First-principles data

With r²SCAN, we obtain for CdSe (space group Fm-3m) a unit-cell edge length a of 5.691 Å, a mass per unit volume of 6.896 g/cc, a nearest-neighbor distance averaged over all atoms of 2.846 Å and a mean Cd–neighbor distance (6 nearest neighbors) of 2.846 Å. Experiment gives CdSe (P63mc) a density of 5.66 g/cm³.
Calculations on FeAgCl$_3$I (space group P1) with r²SCAN yield a unit-cell edge length a of 5.818 Å, a cell length b of 5.950 Å, a lattice constant c of 6.581 Å, a mass per unit volume of 3.502 g/cc, a nearest-neighbor distance averaged over all atoms of 2.326 Å and a mean Fe–neighbor distance (3 nearest neighbors) of 2.206 Å.